Calculated properties

According to r²SCAN, the Ca-In compound CaIn [#221] (-1% uniaxial deformation along [111]) has a unit cell dimension a of 3.837 angstrom, a theoretical density of 4.552 g/cc, a mean NN distance of 3.298 angstrom, a smallest first-neighbour distance of indium of 3.298 angstrom, a longest center-to-vertex distance in the In coordination polyhedron of 3.332 angstrom and an average transverse strain of 0.120 %. In experiments on unstrained CaIn (CsCl type, Pm-3m), a = 3.856 Å.
At the PBEsol level, tungsten molybdenum chromium nitride (W2MoCrN4) [#164] (-0.75% uniaxial deformation along [11-20]) (remark: doubtful) shows a unit cell dimension a of 2.818 angstrom, a lattice constant c of 11.04 angstrom, a theoretical density of 12.56 g/cc, a mean NN distance of 2.114 angstrom, a smallest first-neighbour distance of chromium of 2.076 angstrom and a longest center-to-vertex distance in the Cr coordination polyhedron of 2.081 angstrom.
At the PBE level, ordered Sn0.75Ge0.25O2 [#148] shows a unit cell dimension a of 7.103 angstrom, a lattice constant c of 8.972 angstrom, a theoretical density of 7.076 g/cc and a mean NN distance of 1.998 angstrom.
According to r²SCAN, YAlO3 [R32] (at 4 GPa) has a unit cell dimension a of 5.323 angstrom, a lattice constant c of 13.61 angstrom, a theoretical density of 4.888 g/cc, a mean NN distance of 1.993 angstrom and a smallest separation between any aluminum atom and another atom of 1.952 angstrom. In experiments on YAlO3 (perovskite, Pnma) at ambient pressure, the density is 5.37 g/cm³ (single crystal).
According to PBE+U, lithium scandium iron fluoride (Li2ScFeF7) [#74] has a unit cell dimension a of 7.613 angstrom, a b-axis length of 10.68 angstrom and a lattice constant c of 7.125 angstrom.
According to PBE, ordered ScAl0.5Ga0.5O3 [#8] ((010)-plane biaxial strain: -2.4%) has a unit cell dimension a of 11.67 angstrom, a b-axis length of 3.132 angstrom, a lattice constant c of 6.254 angstrom, a theoretical density of 4.290 g/cc, a mean NN distance of 1.923 angstrom and a smallest first-neighbour distance of gallium of 1.866 angstrom.
According to PBEsol, tungsten trioxide [#129] has a unit cell dimension a of 5.338 angstrom, a lattice constant c of 3.914 angstrom, a theoretical density of 6.905 g/cc and a mean NN distance of 1.837 angstrom. Measurements on it find a = 5.25, c = 3.915 Å (α (tetragonal), phase stable 720 to 900 C). Measurements on WO3 (P21/c) find a density of 7.16 g/cm³ (crystalline, approximate).
At the PBE level, cupric oxide [#131] shows a unit cell dimension a of 2.946 angstrom, a lattice constant c of 5.159 angstrom, a theoretical density of 5.902 g/cc and a mean NN distance of 1.958 angstrom. In the lab, CuO (C2/c) shows a density of 6.4 g/cm³ (293 to 298 K).
At the r²SCAN level, ordered W0.5Mo0.5O3 [#103] ((001)-plane biaxial strain: -1.5%) shows a unit cell dimension a of 5.120 angstrom, a lattice constant c of 8.102 angstrom, a theoretical density of 5.877 g/cc, a mean NN distance of 1.807 angstrom, a smallest first-neighbour distance of molybdenum of 1.705 angstrom and a longest center-to-vertex distance in the Mo coordination polyhedron of 1.888 angstrom.
At the PBEsol level, LiNbO3-type magnesium metasilicate (-0.8% uniaxial deformation along [1-100]) shows a unit cell dimension a of 4.820 angstrom, a lattice constant c of 12.44 angstrom, a theoretical density of 3.976 g/cc, a mean NN distance of 1.807 angstrom, a smallest first-neighbour distance of silicon of 1.758 angstrom and a longest center-to-vertex distance in the Si coordination polyhedron of 1.863 angstrom. In the lab, unstrained MgSiO3 (enstatite, Pbca) shows a density of 3190 kg/m³.
At the PBEsol level, SiC3 [#115] ((001)-plane biaxial strain: +3%) shows a unit cell dimension a of 2.866 angstrom, a lattice constant c of 4.044 angstrom, a theoretical density of 3.205 g/cc, a mean NN distance of 1.716 angstrom, a smallest first-neighbour distance of carbon of 1.673 angstrom and a longest center-to-vertex distance in the C coordination polyhedron of 1.843 angstrom.
At the PBE level, the Pr-Co-In compound Pr5Co2In4 [#55] shows a unit cell dimension a of 8.255 angstrom, a b-axis length of 18.51 angstrom and a lattice constant c of 3.748 angstrom.
At the PBE level, ZrTaSiGe [#25] (external pressure of 8 GPa) shows a unit cell dimension a of 3.716 angstrom, a b-axis length of 7.598 angstrom, a lattice constant c of 4.704 angstrom, a theoretical density of 9.322 g/cc, a mean NN distance of 2.640 angstrom and a smallest first-neighbour distance of silicon of 2.613 angstrom.
According to PBE, TiTaSiGe [#47] ((010)-plane biaxial strain: -2%) has a unit cell dimension a of 3.539 angstrom, a b-axis length of 4.728 angstrom, a lattice constant c of 7.422 angstrom, a theoretical density of 8.811 g/cc, a mean NN distance of 2.548 angstrom and a smallest first-neighbour distance of silicon of 2.534 angstrom.
According to rVV10, tungsten rhenium telluride (WReTe4) [#187] (external pressure of 0.5 GPa) has a unit cell dimension a of 3.651 angstrom, a lattice constant c of 13.79 angstrom, a theoretical density of 9.182 g/cc, a mean NN distance of 2.751 angstrom and an average W-site bond length (6 nearest neighbors) of 2.777 angstrom.
According to PBE, KTiOSe [#25] has a unit cell dimension a of 3.564 angstrom, a b-axis length of 4.300 angstrom, a lattice constant c of 6.331 angstrom, a theoretical density of 3.114 g/cc and a mean NN distance of 2.273 angstrom.